Computed values

| Formula | Space group | System | Method | Remark | Result |
|---|---|---|---|---|---|
| a-BN with sp² hybridization | - | one NH3 molecule | rev-vdW-DF2 on r2SCAN+rVV10 geometries | not checked against measurements; the glass is a bond-switching model; for the intact gas, which may also react with the glass; in some cells a lower path may be missing, or the barrier is only a lower bound for its path, or one of the path's saddles is unconfirmed, so the barrier may be too low | median permeation barrier over 5 cells (highest point on the lowest-barrier path through the glass, relative to the free gas) 2.34 eV |
| tetragonal copper arsenide (Cu$_{2}$As) | P4/nmm, tetragonal | (100)-oriented single crystal, current direction [010], completely diffuse boundary scattering at the surfaces | r2SCAN + a Boltzmann size-effect model | not checked against measurements; its bulk resistivity comes from a calculation that missed its lab check | thin-film resistivity at 295 K and 5 nm thickness 21.6 μΩ·cm; thin-film resistivity at 295 K and 10 nm thickness 16.8 μΩ·cm; thin-film resistivity at 295 K and 20 nm thickness 14.4 μΩ·cm |
| gaseous Ru(Me-amd) | - | name: (N,N'-dimethylacetamidinato)ruthenium | PBE0-D3(BJ)//ωB97X-D3(BJ) | a ground state's spin is unsure | E$_{elec}$(S = 1/2) − E$_{elec}$(S = 3/2) 0.05 eV |
| P in place of one Ta atom 1.2 Å below the Si-terminated TaSi2(10-12) surface | - | P relaxes off the site | RPBE on rescaled rev-vdW-DF2 geometries | the same calculation in rev-vdW-DF2 missed its lab check on pure metals; metastable, as the impurity lies lower away from the site; reference state: metastable, as a structure with a displaced host atom lies lower | E$_{seg}$ (vs. equivalent site 4.2 Å deep, negative when this site is preferred) -1.48 eV |
| B2 on Ir(211) | - | - | rev-vdW-DF2 | - | net atoms-in-molecules (AIM) charge of the adsorbate 0.43 e; ΔΦ$_{ads}$ at an area of 1.09 nm² per adsorbate 0.06 eV; highest-frequency harmonic mode of the adsorbate 1086 1/cm |
| Σ85 (11 7 0)[001] symmetric tilt grain boundary in bcc Mo | - | - | GGA-PBEsol | not checked against measurements | work of separation 4.82 J/m² |
| amorphous InGaZnO$_{4}$ quenched at 3 K/ps | - | In atom (bonded to 6 O; 3.70 Å from the defect) at an O vacancy holding one H (charge +1; as H on metal; the missing O was bonded to 2 Ga and 1 Zn; nearest metals Ga at 1.8 Å, Ga at 2.0 Å, Zn at 2.7 Å, Zn at 2.9 Å and Zn at 3.2 Å) | r²SCAN | not checked against measurements; a learned potential made the glass; without the cell's charged background, about 0.2 eV higher per unit of positive charge; with the core hole its sign may differ | initial-state In 1s binding energy relative to the average for indium in the defect-free film 0.17 eV; initial-state chemical shift of the In 1s XPS binding energy from the same atom's defect-free value 0.19 eV |
| rutile-phase TiO$_{2}$ | - | (101) layer biaxially strained by +2%, P1 space group | GGA-PBEsol | not checked against measurements | wavenumber of the lowest-lying optic mode at the Brillouin-zone centre (24-atom cell, no LO–TO splitting) 20 1/cm; highest zone-centre optical phonon frequency in the 24-atom cell without LO-TO splitting 774 1/cm |
| chlorine interstitial (Cl_i) in amorphous In$_{2}$O$_{3}$ | - | three-coordinate chloride site when q = -1, r(In–Cl) = 2.58, 2.60 and 2.96 Å, E$_{C}$ − E$_{F}$ = 0, ½Cl$_{2}$ reference state | r²SCAN | a learned potential made the glass; not checked against measurements; one site in one model | E$_{f}$ (q = -1) -0.29 eV |
| bare tungsten(110) | - | reaction Hf(NMe2)4 → C8H23HfN4* + H* (by C-H scission; Hf(NMe2)4 = tetrakis(dimethylamido)hafnium) at a full inhibitor layer of ethanethiol (bound by EtSH → C2H5S* + ½ H2; 6.1 per nm²), less one molecule per cell,, 10 Pa gas pressure, 1.48 nm² cell | transition-state theory on optB88-vdW//r2SCAN+rVV10 | not checked against measurements; assumes that the H is carried off; the inhibitors move aside, over an unknown barrier; with estimated vibrations | log10 of the net rate per site in s⁻¹ at 150 °C, ignoring competing reactions -9.0; log10 of the net rate per site in s⁻¹ at 250 °C, ignoring competing reactions -8.6; log10 of the net rate per site in s⁻¹ at 350 °C, ignoring competing reactions -8.3 |
| the reaction C2H4* → CH2CH* + H* on Al/Sc-terminated Al3Sc(111) precovered with 13.8 N per nm² | - | 1.16 nm² cell | r2SCAN+rVV10//rev-vdW-DF2 | the same calculation in rev-vdW-DF2 missed its lab check on clean surfaces' barriers; the layer has a lower arrangement that the search missed; the barrier may be too high, as the path starts above the reactants' lowest state; the surface itself rearranges; counts from the reactant's rearranged layer; the top may be too high, as its layer is in a higher form than the reactant's; the layer is metastable | transition-state energy relative to the gas-phase reactant 0.01 eV; transition-state energy relative to that on the clean surface, both referenced to the gas phase 0.06 eV |
| the gas-phase oxidative addition Ru(C6H6) + Si2H6 → Ru(C6H6)(SiH3)2 | - | - | PBE0-D3(BJ)//ωB97X-D3(BJ) (ωB97X-V for some structures) | the same calculation in ωB97M-V missed its lab check on transition metals' reaction enthalpies; a species has a lower, rearranged form; the bond is only partly broken in the product; a species is a high-lying triplet, not what would really form | Δ$_{r}$H(298 K) -160.5 kJ mol⁻¹ |
| Sc-doped polar orthorhombic Hf$_{0.5}$Zr$_{0.5}$O$_{2}$ (Pca2₁) with Sc on 6.25% of cation sites and charge-compensating vacancies on 1.56% of O sites | - | single-domain (001) epitaxial film at -2% in-plane biaxial strain, single Hf$_{15}$Zr$_{15}$Sc$_{2}$O$_{63}$ SQS, 1 ∥ long axis, 3 ∥ polarization defined relative to the fluorite phase | LDA | not checked against measurements | stress-form piezoelectric constant (e31) -0.30 C/m²; stress-form piezoelectric constant (e32) -1.55 C/m²; stress-form piezoelectric constant (e15) 0.06 C/m²; stress-form piezoelectric constant (e24) 0.90 C/m² |
| hydrogenated amorphous silicon nitride (SiN:H) with 20% H (modelled as Si44N62H26) | - | one H2O molecule, at one cell's lowest site, centred 2.04 Å from the nearest atom of the undisturbed glass, closest contact O to H 1.95 Å | rev-vdW-DF2 on r2SCAN+rVV10 geometries | not checked against measurements; the glass is a bond-switching model; for the intact gas, which may also react with the glass | solution energy (relative to the free gas, negative if bound) -0.65 eV |
| Nb- and N-doped o-ZrO$_{2}$ (Pca2₁), Nb on 6.25% of cation sites and N on 3.12% of anion sites | - | fully relaxed, one Zr$_{30}$Nb$_{2}$O$_{62}$N$_{2}$ special quasirandom structure (SQS), single-domain, x_1 along the long axis and x_3 along P, with P referenced to fluorite | r2SCAN+rVV10 | not checked against measurements | C$_{44}$ 87 GPa; C$_{55}$ 87 GPa; C$_{66}$ 123 GPa |
| dissociation of adsorbed CH$_{3}$C(N)NCH$_{2}$O into adsorbed CH$_{3}$C(N)NCHO and H on Cu(111) | - | - | rev-vdW-DF2 | not checked against measurements | reaction energy with each species adsorbed separately -0.37 eV |
| gaseous TaEt2 | - | - | PBE0-D3(BJ) | - | energy of the quartet relative to the doublet 2.1 kJ/mol |
| gaseous 4-NCC6H4NH2 | - | name: 4-aminobenzonitrile | ωB97X-D3(BJ) | - | Hirshfeld charge of the NH$_{2}$ group 0.08 e; lowest partial atomic charge (Hirshfeld) of any carbon not bound to hydrogen -0.02 e; highest Hirshfeld charge among C atoms not bonded to H 0.08 e; least positive CH fragment charge (Hirshfeld) -0.01 e; highest net charge on an individual CH group from Hirshfeld population analysis 0.04 e; net Hirshfeld charge on the nitrogen atom carrying no hydrogen atoms -0.25 e |
| Si(001)-(2×1):H surface, apart from the reacting sites | - | reaction SiH2Cl* + H* → SiH2* + HCl(g) (elimination from an adsorbed fragment; the group's Cl leaves with the other site's H, and its Si atom bonds to that site) at neighbouring atoms of two dimers in one row (Si-SiH2Cl and Si-H), surface cell area 2.36 nm² | transition-state theory on HSE06-D3(BJ)//r2SCAN+rVV10 | not checked against measurements | log10(k/s⁻¹) from the start of the reaction path at 400 °C -8.0; log10(k/s⁻¹) from the start of the reaction path at 600 °C -3.1; log10(k/s⁻¹) from the start of the reaction path at 800 °C 0.0; log10(k/s⁻¹) from the start of the reaction path at 1000 °C 2.1 |
| elementary step SiFN(CH$_{3}$)$_{2}$* + * → SiN(CH$_{3}$)$_{2}$* + F* on NiSi$_{2}$(111) with Si termination | - | - | optB88-vdW//rev-vdW-DF2 | the same calculation in rev-vdW-DF2 missed its lab check | transition-state energy relative to the adsorbed reactant 0.96 eV |
| hexagonal La$_{2}$O$_{3}$ | P$\bar{3}$m1, trigonal | Si$_{\mathrm{O}}$, 2d site, first shell 4 × La + 3 × O, average neighbour distance 2.60 Å | DD-RSH-CAM | r2SCAN misplaces the host's 4f levels; an unsure finite-size correction; a charge may not be stable; the host's gap may be too wide | transition level ε(6+/5+) measured from the VBM 3.85 eV; transition level ε(6+/5+) measured down from the CBM 2.43 eV |
| Ir adatom on free-standing 1L 1H-WS$_{2}$ with one top-face S atom exchanged for O | - | where the adatom comes to rest after approaching the upper face | r2SCAN+rVV10 | - | atoms-in-molecules (AIM) charge on Ir 0.09 e; local magnetic moment on the Ir atom from Hirshfeld partitioning 0.56 μ_B; net magnetic moment (spin) 1 μ_B; nearest-neighbor Ir–S distance 2.14 Å; nearest-neighbor Ir–W distance 2.70 Å |
| tetragonal lanthanum ruthenium silicide (LaRuSi) | P4/nmm, tetragonal | cell and coordinates from the r²SCAN meta-GGA | LAK | - | average carrier speed at the Fermi level 3.85 ×10⁵ m/s |
| Cp adsorbed on Rh(111) precovered with 9.9 O per nm² | - | 1.01 nm² surface supercell | rev-vdW-DF2 | the search may have missed a lower arrangement of the layer | net atoms-in-molecules (AIM) charge of the adsorbate 0.14 e; ΔΦ$_{ads}$ -1.14 eV; highest-frequency harmonic mode of the adsorbate 3135 1/cm |
| carbon-depositing step CH$_{2}$C* → CH$_{2}$* + C* on mixed nickel/silicon-terminated NiSi(111) | - | - | harmonic transition-state theory on r2SCAN+rVV10//rev-vdW-DF2 | the same calculation in rev-vdW-DF2 missed its lab check on barriers; the surface itself rearranges; the saddle has no imaginary mode on a rigid slab | lg(k$_{rev}$/s⁻¹) at 300 °C, site-normalised, unit coverages -4.6 |
| pristine TiN(100) | - | reaction RuCp2 → C10H9Ru* + H* (by C-H scission, with the H going to the surface's N; RuCp2 = bis(cyclopentadienyl)ruthenium) at a full inhibitor layer of butanal (bound by butanal → C4H7O* + ½ H2; 5.6 per nm²), 1.78 nm² surface unit cell | r2SCAN+rVV10 | not checked against measurements; a spectator ligand has slipped on or left its metal; an unconfirmed saddle; the inhibitors move aside, over an unknown barrier | E$_{TS}$ relative to the separated reactants 3.09 eV; activation barrier relative to the adsorbed state 3.72 eV; transition-state destabilization by the inhibitor (positive if raised), inhibited minus uninhibited surface at their respective best sites 2.86 eV |
| transition state in the aqueous cleavage of the In-O bond of In(OH)2(H2O)-OSn(OH)3 (a cluster model of an oxide of In, Ga, Zn or Sn, such as IGZO or ITO) by water | - | 3 further explicit waters, in pure water, hydrolysis; at this point: In-O breaks | ωB97M-V/SMD//B3LYP-D4 | - | In-O Wiberg bond order (bond to the leaving group) 0.08; IAO net charge q(In) of the central atom 1.61 e; IAO charge on the leaving O -0.88 e |
| vacant O site with NH introduced, near the interface of amorphous HfO$_{2}$ on amorphous In$_{2}$O$_{3}$ | - | z = 0.6 Å into amorphous In$_{2}$O$_{3}$, with z = 0 at interface 1 | HSE06 | one site in one model | net spin magnetic moment in charge state 0 0.00 μ_B |
| amorphous SiO$_{2}$ surface with OH at an areal density of 4.1 nm⁻² | - | Mo atom (in a molecule with no bond to the surface; bonded to 12 C) of intact adsorbed Mo(C6H6)2, surface coverage 0.69 nm⁻² | HSE06 ΔSCF on r2SCAN+rVV10 geometries | its lab check passed, but had no case like this; one small patch, and a learned potential made the glass; the surface is metastable, as it has a lower form; its calibration, in a metal, may not carry over; less sure for a transition metal in a compound | BE(Mo 3d5/2) relative to E$_{vac}$ of the surface prior to adsorption (single-line experimental calibration) 232.72 eV |
| rock-salt MgO | - | Sn$_{\mathrm{Mg}}$ | G0W0@r2SCAN + r2SCAN relaxation energies | an unsure finite-size correction; the host's gap may be too narrow; not converged with the cell's size; not checked against measurements | transition level ε(2+/0) measured from the VBM 5.20 eV |
| isolated neutral O–Cl atom pair | - | collision: head-on, energy: CM frame, electronic state: lowest found | scalar-relativistic r2SCAN | not checked against measurements | r$_{min}$ at 1 eV 1.222 Å; r$_{min}$ at 3 eV 1.172 Å; r$_{min}$ at 10 eV 1.066 Å; r$_{min}$ at 30 eV 0.925 Å; r$_{min}$ at 100 eV 0.739 Å; r$_{min}$ at 300 eV 0.543 Å |
| monoclinic ZrO$_{2}$($\bar{1}$11), hydroxylated (4.5 bridging OH per nm²) | - | reaction O-H* + Zr(NMe2)4 → O-Zr(NMe2)3* + HNMe2 (Zr(NMe2)4 = tetrakis(dimethylamido)zirconium) at a full inhibitor layer of (dimethylamino)trimethylsilane (bound by SiMe3(NMe2) + H* → SiC3H9* + C2H7N; 3.0 per nm²), 10 Pa gas pressure, 1.33 nm² cell | transition-state theory on rev-vdW-DF2//r2SCAN+rVV10 | not checked against measurements; a higher saddle may lie on the way; no saddle was found; the products lie above the transition state; with estimated vibrations | log10 of the reactive sticking coefficient at 250 °C -42.8 |